First-principles data

Zn on InAs(110) | r2SCAN with HSE06 band edges (remark: this method failed a lab check: a barrier's change between two contacts on one III–V crystal; this method failed a lab check: a barrier's change between two nitrides or other such compounds on Si or Ge) | electron barrier -0.238 eV | hole barrier 0.487 eV
interface of InSb0.125P0.875 with Mg0.5625Zn0.4375Se on a (110) InP substrate | HSE06 with spin–orbit coupling (remark: this method failed a lab check: barrier for electrons) | electron barrier from the first layer into the second 0.531 eV
orthorhombic CsPbBr3(010)/NaBr(100) heterojunction | r2SCAN+rVV10 with HSE06 band edges | valence offset (film less substrate) 1.51 eV | conduction offset (film less substrate) -2.16 eV
P42/mnm ZnF2(100) on Cmcm Ta3N5(001) | r2SCAN+rVV10 with HSE06 band edges | valence offset (film less substrate) -3.53 eV | conduction offset (film less substrate) 0.389 eV
Ta(110) on top of Au(111), lattice match 4 | r2SCAN+rVV10 | work of separation 4.07 J/m² | shortest distance across 2.73 Å | contact potential -0.320 eV
tetragonal ZrO2(001)/NaN3(01-12) heterojunction | r2SCAN+rVV10 with HSE06 band edges | valence offset (film less substrate) -1.25 eV | conduction offset (film less substrate) -0.794 eV
Ba2ZrS4(001) on top of GaAs(100) | r2SCAN+rVV10 | work of separation 0.598 J/m² | shortest distance across 2.35 Å | interface dipole -1.76 eV
WS2 on HfS2 | r2SCAN+rVV10 with HSE06 band edges (remark: this method failed a lab check: barrier for holes) | hole barrier from the lower sheet into the upper -1.02 eV
CaZn2P2(0001)/rhombohedral Al2O3(0001) heterojunction | r2SCAN+rVV10 with HSE06 band edges | valence offset (film less substrate) 2.93 eV | conduction offset (film less substrate) -3.77 eV
ZrOS(100) on top of LaOS(201) | r2SCAN+rVV10 | work of separation 1.69 J/m² | shortest distance across 1.95 Å | interface dipole 0.558 eV
La3Ga4 (space group Immm, #71) | r2SCAN+rVV10 | density 6.36 g/cm³ | energy above competing phases 1 meV/atom | cohesive energy 4.28 eV/atom | states at Fermi level 0.51 per eV per atom
Fe4Pt (space group R-3m) | DFT-r2SCAN | volume 12.7 Å³/atom
VN(100)–1L-GaSe interface | r2SCAN+rVV10 with HSE06 band edges (remark: this method failed a lab check: a barrier's change between two contacts, against spectra) | electron barrier 0.605 eV | hole barrier 2.38 eV
Pm-3m HoMg(110) on Pnma Sb2S3(101), fit 2 | r2SCAN+rVV10 | shortest distance across 2.46 Å | interface dipole -1.76 eV
Cmcm InPO4(010) on P63/mmc Li3P(10-11) | r2SCAN+rVV10 | work of separation 2.40 J/m² | shortest distance across 1.82 Å | interface dipole 3.04 eV
interface of Si with Si0.75Ge0.15625Sn0.09375 on a (001) Si0.75Ge0.15625Sn0.09375 substrate | HSE06 with spin–orbit coupling | electron barrier from the first layer into the second 0.323 eV | hole barrier from the first layer into the second -0.207 eV | calculated first layer's gap 0.708 eV
Ni(111) on top of B(10-11) | r2SCAN+rVV10 | shortest distance across 2.00 Å
R-3m Bi3Se4(0001) on R-3 CaSnO3(0001) | r2SCAN+rVV10 | shortest distance across 3.01 Å | interface dipole 0.506 eV
In3GaN4 (space group Cm) | HSE06 with spin-orbit coupling where it matters, over all directions | mean electron effective mass 0.11 m_e
HfRu(111) on top of TlInS2(0001) | r2SCAN+rVV10 | shortest distance across 2.53 Å | interface dipole 1.05 eV
W(110)/TaN(110) (rock salt structure) | r2SCAN+rVV10 | spacing 2.02 Å
Ga2AsSb(001) covered by NbC | DFT-r2SCAN | interface energy 1.05 J/m²
Rh(100) on top of LiF(100) | r2SCAN+rVV10 (remark: this method failed a lab check: work of separation) | work of separation 0.645 J/m²
Ca3AsN(110) on top of Si(111), lattice match 3 | r2SCAN+rVV10 | shortest distance across 2.33 Å
YFe4Si2 (space group Pnnm, #58), (1 2 0) surface | DFT-r2SCAN | surface energy 1.90 J/m2
In(101) on top of Ir2P(100), lattice match 3 | r2SCAN+rVV10 | work of separation 3.62 J/m² | shortest distance across 2.68 Å | contact potential -1.08 eV
Pt(111) on top of Pt3Si(11-1) | r2SCAN+rVV10 | work of separation 3.77 J/m² | shortest distance across 2.48 Å | contact potential 0.485 eV
Ag2O3(010) on top of SrZnF4(001) | r2SCAN+rVV10 | work of separation 1.14 J/m² | shortest distance across 2.05 Å | interface dipole -0.0601 eV
F-43m BP(110) on Pm-3m CsCl(110) | r2SCAN+rVV10 with HSE06 band edges | valence offset (film less substrate) 0.611 eV | conduction offset (film less substrate) -4.03 eV
GaP(110) on top of MgAl2O4(110) | r2SCAN+rVV10 | work of separation 1.18 J/m² | shortest distance across 1.93 Å | interface dipole 1.17 eV
PdCoO2(01-15)/In2O3(100) | r2SCAN+rVV10 with HSE06 band edges (remark: this method failed a lab check: a barrier's change between two metals on one substrate) | electron barrier -0.150 eV | hole barrier 2.75 eV
CaBr2(110)/Si(110) heterojunction | r2SCAN+rVV10 with HSE06 band edges | valence offset (film less substrate) -2.39 eV | conduction offset (film less substrate) 2.38 eV